DFT results

Formula & Symmetry & System & Method & Remark & Result \\
\hline
RaCr$_{2}$O$_{6}$ & Cmcm, no. 63 & - & r2SCAN+U & the magnetic order is undecided & maximum magnetic moment on an individual atom 0.85 Bohr magnetons; magnetic polarization J 0.17 T; lowest energy among non-FM spin configurations, referenced to FM 0.0 meV per magnetic atom \\
SnGeTe$_{3}$ & P$\bar{3}$1m, no. 162 & - & r2SCAN+rVV10 & - & net spin moment 0.00 Bohr magnetons per atom \\
Ta$_{2}$Nb$_{2}$C$_{3}$ & R$\bar{3}$m, no. 166 & - & DFT-r2SCAN & with spin-orbit coupling & decomposition energy (negative if stable) 31 meV atom⁻¹ \\
Cs$_{3}$AlO$_{3}$ & P2$_{1}$/c, no. 14 & - & r2SCAN0 & without LO-TO splitting & maximum zone-center phonon frequency (no LO-TO splitting) 773 cm^-1 \\
Ba$_{2}$ZnIn$_{7}$ & P4mm, no. 99 & - & r2SCAN+rVV10 & - & formation energy -0.50 eV atom⁻¹ \\
SnTe$_{3}$ & P2$_{1}$/m, no. 11 & (1 0 1)-oriented surface & r2SCAN+rVV10 & - & surface energy per unit area 0.28 J/m² \\
Tm4Mn4Sn7 & I4/mmm & - & DFT-r2SCAN & - & rigidity modulus 48 GPa; Young's modulus (Y) 117 GPa \\
Hf2TiCo2Si3 & Cmcm & - & r2SCAN, with independent particles & - & thin-film extinction coefficient (k) at λ = 365 nm 2.25; refractive index n of the film at 365 nm 2.73 \\
tungsten digermanide & Pnma, no. 62 & - & revTPSS & - & net spin moment 0.00 Bohr magnetons per atom \\
MnP-type rhodium monoarsenide & - & - & DFT-PBEsol & - & electrical resistivity due to phonon scattering at room temperature along the least resistive direction 40.64 μΩ cm; ratio of the largest to the smallest principal resistivity 2.26; resistivity due to phonon scattering at 77 K, calculated with Ziman's formula 8.72 μΩ cm; phonon-limited temperature coefficient of resistivity α (300 K) 0.359 % per K; Drude transport lifetime τ$_{tr}$ at room temperature 9.5 fs; ħω_p (PBEsol) 3.11 eV \\
bismuth ruthenate pyrochlore & - & wavelength: 633, thickness: 10 & DFT-PBEsol & - & a* 15; b* -23; C* (CIE L*C*h) 27; solar absorption efficiency of a flat surface 46 %; daylight transmittance at a film thickness of 10 nm 82 %; spectral bandwidth of optical hyperbolicity 0.00 eV \\
Sc$_{2}$GeTe$_{4}$ & C2/m, no. 12 & temperature: 300 & Boltzmann equation in PET-MAD, on a structure that the potential relaxed and DFT didn't & - & MLIP-BTE average phonon linewidth normalized by frequency at room temperature 26.55 % \\
lanthanum platinum borocarbide & I4/mmm, no. 139 & (1 1 0)-oriented surface & DFT-r2SCAN & - & workfunction 3.99 eV \\
BeHgSi$_{2}$As$_{4}$ & I$\bar{4}$, no. 82 & - & DFT-r2SCAN & - & phononic thermal conductivity κ$_{ph}$ parallel to the crystallographic a axis at room temperature from the BTE at the r2SCAN level 9.72 W/(m·K); κ$_{lat}$,b (300 K, BTE, r2SCAN) 9.72 W/(m·K); c-axis κ$_{lat}$ at room temperature from first-principles Boltzmann transport (r²SCAN) 7.68 W/(m·K); MFP below which phonons contribute 50% of κ$_{lat}$ at room temperature (r²SCAN, BTE) 209.9 nm; isotopically pure average lattice thermal conductivity at room temperature (r2SCAN, BTE) 9.09 W/(m·K); r2SCAN BTE 4ph share of heat-carrying phonon scattering at room temperature 12.8 % \\
NiGaSn & F-43m & - & r2SCAN, from the optical spectrum & - & Drude plasma frequency 7.33 eV \\
SrZn2As2 & P-3m1 & - & PBEsol, with HSE06's band energies & - & weighted electron mobility μ(m*$_{DOS}$/m$_{e}$)^(3/2) 130 cm²/(V s); mobility of electrons along the unique axis c of a uniaxial crystal 13 cm²/(V s) \\